With TPSS, we obtain for CuYTe2 [R3m] (on the lattice of CuInTe2) a calculated smallest direct gap of 0.621 eV.

With LDA, we obtain for Rh2CdMg3 [#65] a DOS within ~0.2 eV of E_F of 0.433 states/eV per atom.

Calculations on WRuSiGe3 [#38] with PET-OMat-S (machine-learned potential) yield a lowest zone-center optical phonon frequency (negative if imaginary) of -71.99 1/cm.

With vdW-DF-cx, we obtain for ZnSiAs2 [#160] a DOS within ~0.2 eV of E_F of 0.130 states/eV per atom.

Calculations on CsCl-type RuAl ((110)-plane biaxial strain: +0.75%) with HSE06 yield a DOS within ~0.2 eV of E_F of 0.630 states/eV per atom, a ⟨v_F⟩ of 6.706 10⁵ m/s, a strain energy of 1.978 meV atom⁻¹ and an average in-plane stress (σ_xx + σ_yy)/2 (tensile > 0) of 3.125 GPa.

With DD-r2SCANH, we obtain for NaCaAlH6 [#216] (in the unit cell of NaSrAlH6) a calculated smallest direct gap of 4.414 eV.

With SevenNet-l3i5 (machine-learned potential), we obtain for Ti2YS [#160] a mean atomic volume of 21 Å³/atom.

With r2SCAN, we obtain for Ti2CrFe [#225] (remark: doubtful) a net magnetic moment μ of 0.5 Bohr magnetons per atom.

With r2SCAN, we obtain for CsRbHCl [R3m] (-0.8% biaxial strain in the (0001) plane) a strain energy of 0.259 meV atom⁻¹ and an average in-plane stress (σ_xx + σ_yy)/2 (tensile > 0) of -0.150 GPa.

With GW (G0W0@r2SCAN), we obtain for SrCaNCl [#160] a calculated band gap of 3.6 eV.

Calculations on Ge2Si3C3 [P3m1] with HSE06 yield a calculated band gap of 0.0 eV.

With r2SCAN, we obtain for Mg2ScTaO6 [#146] (remark: doubtful) a m_e* of 1.78 m₀.

Calculations on KInS3 [Cmc21] with BEEF-vdW yield an E_form of -0.6 eV/atom.

Calculations on Rb3AgTe [P63/m] with HSE06 (remark: doubtful) yield a DOS within ~0.2 eV of E_F of 0.406 states/eV per atom.

With PBEsol, we obtain for BaVNiP2 [I-4m2] a bulk elastic modulus of 82 GPa.

Calculations on cubic double perovskite Sr2MnTeO6 with HSE12s (remark: not the ground state) yield a polycrystalline shear modulus in the Voigt-Reuss-Hill approximation of 77.22 GPa, an isotropic Young's modulus in the Voigt–Reuss–Hill (VRH) scheme of 196.0 GPa, an elastic constant C11 of 247.2 GPa, an elastic constant C12 of 88.85 GPa, an elastic constant C44 of 75.93 GPa and an ω_max(Γ) of the simulation cell of 811.9 1/cm.